Computed values

[DFT (LDA)] hexagonal Mo₄Cr₃ (P6/mmm), neutral Mo vacancy (V_Mo) (15-fold site), 28-atom simulation cell: D(E) averaged from about 0.4 eV below to about 0.4 eV above E_F = 0.986 states/eV per atom
[DFT-PBEsol] tetragonal ordered In₀.₅Ga₀.₅S (I4/mcm): D(E) averaged from about 0.4 eV below to about 0.4 eV above E_F = 0.098 states/eV per atom
[DFT-PBEsol] tetragonal V₂Ir₉Zn (P4/mmm), Ga atom occupying a Zn lattice site (Ga_Zn), 1/4 substitution: D(E) averaged from about 0.4 eV below to about 0.4 eV above E_F = 0.756 states/eV per atom
[hybrid DFT (HSE06)] tetragonal YAlGe (I4/mmm): D(E) averaged from about 0.4 eV below to about 0.4 eV above E_F = 0.355 states/eV per atom
[HSE12s] triclinic TaSnS₂Se₂ (P1̄): D(E) averaged from about 0.4 eV below to about 0.4 eV above E_F = 0.282 states/eV per atom
[HSE12s] tetragonal Ag₁₂Ga₃Sn (P4/mmm), Si atom occupying a Ga lattice site (Si_Ga) (site 2 of 2), 1/6 substitution (remark: doubtful: the k-mesh, or the interpolation on it, may be too coarse): D(E) averaged from about 0.4 eV below to about 0.4 eV above E_F = 0.301 states/eV per atom
[WC] tetragonal TaMoN (P4/nmm), Mn atom occupying a Ta lattice site (Mn_Ta), 1/8 substitution: D(E) averaged from about 0.4 eV below to about 0.4 eV above E_F = 0.328 states/eV per atom, spin polarisation of the electronic states near the Fermi level = 12.19 %, M_tot per cell = 3.917 μB, maximum spin magnetic moment on a single atom = 3.641 μB
[hybrid DFT (HSE06)] orthorhombic HfCuGaAl (Pmmm), neutral antisite Cu on the Ga sublattice (Cu_Ga), 32-atom simulation cell: D(E) averaged from about 0.4 eV below to about 0.4 eV above E_F = 0.303 states/eV per atom
[r2SCAN+D3(BJ)-ATM] monoclinic ordered PtSSe₀.₇₅Te₀.₂₅ (Pm), Cl atom occupying a S lattice site (Cl_S) (site 3 of 4), 1/8 substitution: D(E) averaged from about 0.4 eV below to about 0.4 eV above E_F = 0.230 states/eV per atom
[vdW-DF3-opt1] NbAl8 (C2/m), middle pair: D(E) averaged from about 0.4 eV below to about 0.4 eV above E_F = 0.439 states/eV per atom
[DFT-PBEsol] monoclinic Ba₃Al₂GeSi (C2/c): D(E) averaged from about 0.4 eV below to about 0.4 eV above E_F = 0.526 states/eV per atom
[DFT (LDA)] 1T-tantalum disulphide (P3̄m1), Pb atom occupying a Ta lattice site (Pb_Ta), x_Pb = 25%: D(E) averaged from about 0.4 eV below to about 0.4 eV above E_F = 0.310 states/eV per atom
[r2SCAN+SOC] tetragonal Hf₅Te₄ (I4/m), Mo atom occupying a Hf lattice site (Mo_Hf) (12-fold site), x_Mo = 20%: D(E) averaged from about 0.4 eV below to about 0.4 eV above E_F = 0.453 states/eV per atom
[MS0] monoclinic BaMg₇Al₅ (Cm): D(E) averaged from about 0.4 eV below to about 0.4 eV above E_F = 0.387 states/eV per atom
[AM05] hexagonal SrRhAs (P6₃/mmc), La atom occupying a Sr lattice site (La_Sr), 1/8 substitution: D(E) averaged from about 0.4 eV below to about 0.4 eV above E_F = 0.771 states/eV per atom
[r2SCAN+SOC] Ti2Pd9Al (P4/mmm), Si substituting for Al, 1 in 4: D(E) averaged from about 0.4 eV below to about 0.4 eV above E_F = 0.349 states/eV per atom
[AM05] beta-molybdenum diboride (R3̄m): D(E) averaged from about 0.4 eV below to about 0.4 eV above E_F = 0.294 states/eV per atom
[AM05] LiCu3 (R-3m): D(E) averaged from about 0.4 eV below to about 0.4 eV above E_F = 0.282 states/eV per atom
[DFT (r2SCAN)] hexagonal Hf₃Zr₃In (P6₃/m), neutral antisite Hf on the In sublattice (Hf_In), 28-atom simulation cell: D(E) averaged from about 0.4 eV below to about 0.4 eV above E_F = 0.915 states/eV per atom
[OFR2] tetragonal Y₂ZrInO (P4/mmm), neutral Zr vacancy (V_Zr), 30-atom simulation cell: D(E) averaged from about 0.4 eV below to about 0.4 eV above E_F = 0.672 states/eV per atom
[r2SCAN+SOC] A15 V₃Pd, Ir atom occupying a vanadium lattice site (Ir_V), 1/24 substitution: D(E) averaged from about 0.4 eV below to about 0.4 eV above E_F = 1.208 states/eV per atom
[r2SCAN+SOC] tetragonal La₈Ge₅Bi (I4̄): D(E) averaged from about 0.4 eV below to about 0.4 eV above E_F = 0.599 states/eV per atom
[r2SCAN+SOC] rhombohedral Rh₃Cu₅ (R3̄m), neutral antisite Rh on the Cu sublattice (Rh_Cu) (site 3 of 3), 32-atom simulation cell: D(E) averaged from about 0.4 eV below to about 0.4 eV above E_F = 0.962 states/eV per atom
[r2SCAN+SOC] rhombohedral CaY₂Al₉ (R3̄m), Lu atom occupying an Y lattice site (Lu_Y), 1/8 substitution: D(E) averaged from about 0.4 eV below to about 0.4 eV above E_F = 0.421 states/eV per atom